Task: estimate the PBEsol result for a Sn substitutional on Ge (site 1 of 5) in Mo₃VGe₅Si₃ (Pm) (1 in 10).
Answer: density of states within about 0.4 eV of the Fermi level 0.278 states/eV per atom

Q: What does r²SCAN give for Al₂In₄P₃As₃ (Cm)?
A: The volume is 25.2 Å³/atom.

Q: What does HSE06+D3 give for a sheet of Hf₅S₅Se₃Te₂ (Cm) (1 layer)?
A: The cleavage energy is 0.23 J/m2.

Q: What does PBEsol give for a neutral Fe vacancy in GaCo₂Fe (P4/mmm) (32-atom cell)?
A: The mean outward shift of the defect site's first shell of neighbours is 0.017 Å and the largest shift of a host atom is 0.049 Å.

Task: estimate the HSE12s result for an Al₅Ga₂N₇(001) slab (C2/m) (12.8 Å film).
Answer: electron affinity 2.72 eV

Task: estimate the LDA result for a P substitutional on S (1-fold site) in Bi₂OS₂ (P4/nmm) (5% P).
Answer: net spin moment of the cell 1 μB and largest spin moment on one atom 0.609 μB

Task: estimate the HSE06 result for BaSn5Te6 (C2/m) (remark: doubtful: it includes the strain energy of another functional's geometry).
Answer: formation energy -0.53 eV/atom

Task: estimate the optB88-vdW result for a neutral Ti-on-Rh antisite in Rh₂Ti₂Y (I4/mmm) (25-atom cell, from the pure elements) (remark: doubtful: it includes the strain energy of another functional's geometry).
Answer: formation energy 2.60 eV

Task: estimate the AM05 result for ZnAgTi₄ (P4/mmm).
Answer: volume 16.1 Å³/atom

Task: estimate the r²SCAN result for an AgNi₄S₈(001) slab (F4̄3m) (14.4 Å film).
Answer: density of states within about 0.2 eV of the Fermi level 0.409 states/eV per atom

Q: What does SOGGA give for a neutral Au vacancy (next to 11 Au, 1 Ba and 1 Zn) in ZnAu₁₁Ba (P1̄) (26-atom cell, from the pure elements) (remark: doubtful: it includes the strain energy of another functional's geometry)?
A: The formation energy is 0.70 eV.

Task: estimate the LDA result for a Zn substitutional on Pd (next to 4 Ag and 8 Pd) in AgPd₃ (Cmmm) (1 in 27) (remark: doubtful: it includes the strain energy of another functional's geometry).
Answer: substitution energy -1.37 eV

Task: estimate the PBEsol result for a neutral P vacancy (site 1 of 2) in In2PSb (P1) (36-atom cell) (remark: doubtful: a missing or small moment may come from starting with too little spin, or none).
Answer: computed gap between filled and empty levels 0.000 eV

Task: estimate the r²SCAN result for a neutral I vacancy in HfTiI6 (P-31m) (24-atom cell, from the pure elements) (remark: doubtful: it includes the strain energy of another functional's geometry).
Answer: formation energy 2.21 eV

Q: What does r²SCAN+rVV10 give for a Cu substitutional on Si in X1-LSO (1 in 4)?
A: The substitution energy is 9.83 eV.

Task: estimate the PET-OMat-S (machine-learned potential) result for a neutral Mg vacancy in Mg2Ni3Si (R-3m) (24-atom cell, from the pure elements).
Answer: formation energy 1.90 eV

Q: What does r²SCAN give for a Se substitutional on S (site 4 of 5) in Mo₂Sn₂S₇Te (Cm) (1 in 28)?
A: The substitution energy is 0.29 eV.

Task: estimate the LDA result for a Hf₂Ge(101) slab (I4/mcm) (8.2 Å film).
Answer: density of states within about 0.2 eV of the Fermi level 0.737 states/eV per atom

Q: What does PBEsol give for a SrSbS₂I(110) slab (P2₁/m) (12.6 Å film)?
A: The ionization potential is 5.87 eV.

Q: What does r²SCAN+D3(BJ) give for a sheet of MnPbBr₄ (P2/m) (3 layers)?
A: The largest spin moment on one atom is 4.627 μB.

Task: estimate the r²SCAN result for a Cu₂UGe₂(100) slab (I4/mmm) (7.9 Å film).
Answer: computed band gap 0.00 eV
As measured, bulk Cu2UGe2 (ThCr2Si2 type, I4/mmm) has a band gap of 0 eV (a metal, no gap).

Q: What does WC give for Ca3PbAg4Bi4 (Cm)?
A: The computed band gap is 0.00 eV.

Q: What does r²SCAN give for a neutral Ti vacancy in Al₄Ti₂Sc (I4/mmm) (28-atom cell)?
A: The density of states within about 0.4 eV of the Fermi level is 0.804 states/eV per atom.

Task: estimate the HSE06 result for a PdPtZrSc(110) slab (F4̄3m) (7.0 Å film).
Answer: density of states within about 0.2 eV of the Fermi level 0.410 states/eV per atom